{"compound": "surface reaction CH2CO* + O* ⟶ CHCO* + OH* on the W(110) slab", "method": "rev-vdW-DF2", "breaking C-H bond distance at the TS [Å]": 1.52, "TS H···O distance (bond formation) [Å]": 1.29, "TS imaginary mode frequency with a frozen slab (absolute value) [1/cm]": 1503, "net QTAIM charge on the adsorbate in the transition state [e]": -2.21, "zero-point energy contribution to the forward activation barrier [eV]": -0.18}
{"compound": "surface reaction CH3NC(CH3)NCH2* + O* ⟶ CH3NC(CH3)NCH* + OH* on the Co(0001) slab", "method": "rev-vdW-DF2", "breaking C-H bond distance at the TS [Å]": 1.45, "TS H···O distance (bond formation) [Å]": 1.26, "TS imaginary mode frequency with a frozen slab (absolute value) [1/cm]": 1499, "net QTAIM charge on the adsorbate in the transition state [e]": -1.38, "zero-point energy contribution to the forward activation barrier [eV]": -0.14}
{"compound": "surface reaction CCHCHCHCHCC* + O* ⟶ CCHCHCCHCC* + OH* on the Ru(10-15) slab", "method": "rev-vdW-DF2", "remark": "the barrier may be far too high, as the path may not begin at the reactant's lowest pose", "breaking C-H bond distance at the TS [Å]": 1.43, "TS H···O distance (bond formation) [Å]": 1.23, "TS imaginary mode frequency with a frozen slab (absolute value) [1/cm]": 1477, "net QTAIM charge on the adsorbate in the transition state [e]": -2.20, "zero-point energy contribution to the forward activation barrier [eV]": -0.21}
{"compound": "H-transfer step from adsorbed CH3C(CH)OH to the Rh(111) surface, CH3C(CH)OH* → CH2C(CH)OH* + H*", "method": "rev-vdW-DF2", "breaking C-H bond distance at the TS [Å]": 1.39, "TS imaginary mode frequency with a frozen slab (absolute value) [1/cm]": 587, "net QTAIM charge on the adsorbate in the transition state [e]": -0.10, "zero-point energy contribution to the forward activation barrier [eV]": -0.15}
{"compound": "CH2CHCH(ads) → CHCHCH(ads) + H(ads) on Si-terminated PtSi(011) (axes b < a < c)", "method": "rev-vdW-DF2", "remark": "the barrier may be too low, as DFT didn't follow the whole path", "breaking C-H bond distance at the TS [Å]": 1.92, "TS imaginary mode frequency with a frozen slab (absolute value) [1/cm]": 370, "net QTAIM charge on the adsorbate in the transition state [e]": -1.48, "zero-point energy contribution to the forward activation barrier [eV]": -0.17}
{"compound": "surface reaction CH2CHCHCH2O* + O* ⟶ CH2CHCHCHO* + OH* on the Ir(211) slab", "method": "rev-vdW-DF2", "breaking C-H bond distance at the TS [Å]": 1.38, "TS H···O distance (bond formation) [Å]": 1.23, "TS imaginary mode frequency with a frozen slab (absolute value) [1/cm]": 1517, "net QTAIM charge on the adsorbate in the transition state [e]": -0.95, "zero-point energy contribution to the forward activation barrier [eV]": -0.16}
{"compound": "CH3C(CH2)CH3* ⟶ CH3C(CH)CH3* + H* at the Al-terminated (110) facet of γ-phase TiAl", "method": "rev-vdW-DF2", "breaking C-H bond distance at the TS [Å]": 1.56, "TS imaginary mode frequency with a frozen slab (absolute value) [1/cm]": 1008, "net QTAIM charge on the adsorbate in the transition state [e]": -1.79, "zero-point energy contribution to the forward activation barrier [eV]": -0.24}
{"compound": "surface decomposition of CH2OH* to CHOH* + H* on the Si termination of TiSi2(111) in the C54 phase", "method": "rev-vdW-DF2", "breaking C-H bond distance at the TS [Å]": 1.76, "TS imaginary mode frequency with a frozen slab (absolute value) [1/cm]": 720, "net QTAIM charge on the adsorbate in the transition state [e]": -1.06, "zero-point energy contribution to the forward activation barrier [eV]": -0.16}
{"compound": "the reaction CH3CH(CH3)NC(CH3)N* → CH3CH(CH2)NC(CH3)N* + H* on Al/Co-terminated CoAl(110)", "method": "rev-vdW-DF2", "breaking C-H bond distance at the TS [Å]": 1.47, "TS imaginary mode frequency with a frozen slab (absolute value) [1/cm]": 950, "net QTAIM charge on the adsorbate in the transition state [e]": -1.66, "zero-point energy contribution to the forward activation barrier [eV]": -0.16}
{"compound": "surface reaction CH3CH(CH3)NCHCNC(CH2)CH2* + O* ⟶ CH3CH(CH2)NCHCNC(CH2)CH2* + OH* on the Ni(111) slab", "method": "rev-vdW-DF2", "breaking C-H bond distance at the TS [Å]": 1.52, "TS H···O distance (bond formation) [Å]": 1.24, "TS imaginary mode frequency with a frozen slab (absolute value) [1/cm]": 1554, "net QTAIM charge on the adsorbate in the transition state [e]": -1.78, "zero-point energy contribution to the forward activation barrier [eV]": -0.20}
{"compound": "surface reaction CH(ads) + O(ads) → OH(ads) + C(ads) on Cu(111)", "method": "rev-vdW-DF2", "breaking C-H bond distance at the TS [Å]": 1.40, "TS H···O distance (bond formation) [Å]": 1.26, "TS imaginary mode frequency with a frozen slab (absolute value) [1/cm]": 1607, "net QTAIM charge on the adsorbate in the transition state [e]": -1.26, "zero-point energy contribution to the forward activation barrier [eV]": -0.13}
{"compound": "H loss from cyclo[C(CC)CHCHCHCHCH]* to the surface, giving cyclo[C(CC)CCHCHCHCH]* + H*, on Mo(111)", "method": "rev-vdW-DF2", "breaking C-H bond distance at the TS [Å]": 1.69, "TS imaginary mode frequency with a frozen slab (absolute value) [1/cm]": 900, "net QTAIM charge on the adsorbate in the transition state [e]": -2.40, "zero-point energy contribution to the forward activation barrier [eV]": -0.20}